First-principles data

Task: estimate the r²SCAN result for Y2CuAl3 in P3m1.
Answer: electronic density of states near the Fermi level (within about 0.2 eV) 0.377 states/eV per atom, direction-averaged Drude plasma frequency 2.914 eV, intraband plasma energy for polarisation parallel to the basal plane 3.402 eV, direction-averaged ρλ 27.42 10⁻¹⁶ Ω m², bulk resistivity × MFP, basal plane 21.00 10⁻¹⁶ Ω m² and ρ × λ parallel to the c axis 70.60 10⁻¹⁶ Ω m²

Task: estimate the BLYP result for AlMo4 in I4/m, tetragonal.
Answer: electronic density of states near the Fermi level (within about 0.2 eV) 0.618 states/eV per atom

Task: estimate the WC+SOC result for GaTi3Zn2 in P4/mmm, tetragonal (ε_biax = +1.5% in the (001) plane, all other strains zero).
Answer: electronic density of states near the Fermi level (within about 0.2 eV) 1.001 states/eV per atom

Task: estimate the MS-PBEl result for Ru4NiPdAl4 in Amm2 (-1.5% uniaxial strain along [001], other dimensions held).
Answer: electronic density of states near the Fermi level (within about 0.2 eV) 0.981 states/eV per atom

Task: estimate the HSE06 result for Ba2Zn3 in Immm, orthorhombic.
Answer: electronic density of states near the Fermi level (within about 0.2 eV) 0.559 states/eV per atom

Q: What does optB88-vdW give for Pd5GaP in P4/mmm?
A: The electronic density of states near the Fermi level (within about 0.2 eV) is 0.131 states/eV per atom.

Task: estimate the PBEsol result for Ni2PdZn in P4/mmm, tetragonal.
Answer: electronic density of states near the Fermi level (within about 0.2 eV) 0.959 states/eV per atom, spin polarization ratio near the Fermi energy -45.29 %, G_H 67.86 GPa, E_Hill 182.0 GPa, elastic constant C11 237.9 GPa and elastic constant C12 178.5 GPa

Q: What does mBEEF give for AgAl3Cu2 in P-3m1, trigonal?
A: The electronic density of states near the Fermi level (within about 0.2 eV) is 0.324 states/eV per atom.

Q: What does PBEsol give for AlNb2 in I4/mmm, tetragonal?
A: The electronic density of states near the Fermi level (within about 0.2 eV) is 1.043 states/eV per atom and the average band velocity magnitude at E_F is 2.855 10⁵ m/s.

Task: estimate the optB88-vdW result for Nb4AuSiC2 in P-6m2.
Answer: electronic density of states near the Fermi level (within about 0.2 eV) 0.561 states/eV per atom

Task: estimate the PBEsol result for LaMgNi2Sb2 in P-3m1, trigonal (lattice parameters set to MgLaNi2As2 values).
Answer: electronic density of states near the Fermi level (within about 0.2 eV) 0.465 states/eV per atom

Q: What does r²SCAN give for Fe7Pd in Im-3m, cubic?
A: The electronic density of states near the Fermi level (within about 0.2 eV) is 0.469 states/eV per atom, the spin polarization ratio near the Fermi energy is -43.78 % and the maximum site-projected spin moment is 2.960 Bohr magnetons.

Q: What does OFR2 give for MnPt2 in Immm, orthorhombic (remark: not the ground state)?
A: The electronic density of states near the Fermi level (within about 0.2 eV) is 1.044 states/eV per atom, the average band velocity magnitude at E_F is 3.631 10⁵ m/s, the spin polarization ratio near the Fermi energy is 41.58 % and the maximum site-projected spin moment is 3.619 Bohr magnetons.

Task: estimate the r2SCAN+D3(BJ) result for La2PSe in P4/mmm, tetragonal.
Answer: electronic density of states near the Fermi level (within about 0.2 eV) 0.367 states/eV per atom and average band velocity magnitude at E_F 7.000 10⁵ m/s

Task: estimate the r2SCAN+rVV10 result for Mo2Ta in Cmcm, orthorhombic.
Answer: electronic density of states near the Fermi level (within about 0.2 eV) 0.429 states/eV per atom

Task: estimate the LAK result for AgCuSb in F-43m, cubic (-1.5% equibiaxial strain in (001)).
Answer: electronic density of states near the Fermi level (within about 0.2 eV) 0.368 states/eV per atom, average band velocity magnitude at E_F 9.212 10⁵ m/s, ΔE vs. the undeformed cell 1.578 meV atom⁻¹ and average in-plane stress (tensile positive) -0.876 GPa

Task: estimate the PBEsol result for N3OTi4 in Cmmm, orthorhombic.
Answer: electronic density of states near the Fermi level (within about 0.2 eV) 0.388 states/eV per atom

Q: What does HSE06 give for ScTiSnN in P63mc?
A: The electronic density of states near the Fermi level (within about 0.2 eV) is 0.378 states/eV per atom.

Task: estimate the EV93 result for Cu3Nb in Pm-3m, cubic.
Answer: electronic density of states near the Fermi level (within about 0.2 eV) 1.764 states/eV per atom and average band velocity magnitude at E_F 1.959 10⁵ m/s

Task: estimate the HSE06 result for Pd3Zn in Pm-3m, cubic (+0.75% equibiaxial strain in (001)).
Answer: electronic density of states near the Fermi level (within about 0.2 eV) 0.749 states/eV per atom, average band velocity magnitude at E_F 4.475 10⁵ m/s, ΔE vs. the undeformed cell -0.459 meV atom⁻¹ and average in-plane stress (tensile positive) -0.505 GPa

Task: estimate the r²SCAN result for NbNi3 in Pmmn, orthorhombic (+0.8% equibiaxial strain in (010)).
Answer: electronic density of states near the Fermi level (within about 0.2 eV) 0.625 states/eV per atom, ΔE vs. the undeformed cell 2.003 meV atom⁻¹ and average in-plane stress (tensile positive) 3.289 GPa

Task: estimate the MS1 result for ScPdGa5 in P4/mmm.
Answer: electronic density of states near the Fermi level (within about 0.2 eV) 0.327 states/eV per atom

Task: estimate the LDA result for ScZrZn in P4/nmm (on the lattice of ScZrAl).
Answer: electronic density of states near the Fermi level (within about 0.2 eV) 1.173 states/eV per atom

Q: What does r²SCAN give for CMn2 in P-3m1, trigonal?
A: The electronic density of states near the Fermi level (within about 0.2 eV) is 0.604 states/eV per atom, the average band velocity magnitude at E_F is 3.500 10⁵ m/s, the spin polarization ratio near the Fermi energy is -29.01 % and the maximum site-projected spin moment is 2.644 Bohr magnetons.

Q: What does HSE06 give for AuMgBi in P3m1?
A: The electronic density of states near the Fermi level (within about 0.2 eV) is 0.348 states/eV per atom, the average band velocity magnitude at E_F is 9.628 10⁵ m/s, the G_H is 6.20 GPa, the E_Hill is 17.75 GPa, the elastic constant C11 is 81.53 GPa and the elastic constant C12 is 47.21 GPa.

Task: estimate the optB88-vdW result for AuCuGaAl in Cmme.
Answer: electronic density of states near the Fermi level (within about 0.2 eV) 0.275 states/eV per atom

Task: estimate the LDA result for Zr3Hf2AlC2 in P3m1.
Answer: electronic density of states near the Fermi level (within about 0.2 eV) 0.435 states/eV per atom

Task: estimate the MS0 result for Sc2CdSi2 in P4/mbm.
Answer: electronic density of states near the Fermi level (within about 0.2 eV) 0.304 states/eV per atom

Q: What does PBEsol give for Au2AgSn2 in P-3m1 (on the lattice of Pd2AgSn2) (remark: doubtful)?
A: The electronic density of states near the Fermi level (within about 0.2 eV) is 0.334 states/eV per atom.

Task: estimate the LDA result for AgAu3Ti2 in P4mm, tetragonal.
Answer: electronic density of states near the Fermi level (within about 0.2 eV) 0.769 states/eV per atom and maximum site-projected spin moment 0.000 Bohr magnetons

Task: estimate the r²SCAN result for MoS3 in Imma, orthorhombic.
Answer: electronic density of states near the Fermi level (within about 0.2 eV) 0.665 states/eV per atom

Q: What does WC give for SiGe in P63/mmc?
A: The electronic density of states near the Fermi level (within about 0.2 eV) is 0.370 states/eV per atom, the average band velocity magnitude at E_F is 11.01 10⁵ m/s and the E − E_ZB is 269.7 meV atom⁻¹.